Computed values

formula	space group	system	method	V/N [Å³ per atom]
potassium zirconium tantalum carbide (K2ZrTaC6)	Fm-3m, cubic	-	LDA	15.8
cesium palladium magnesium bromide (Cs2PdMgBr6)	I4/mmm, tetragonal	-	PET-MAD-S 1.6 (machine-learned potential)	32.2
SiGe5O12	Cm	at 3 GPa	PBEsol	13.3
C4Si	R3m	-	PBEsol	7.5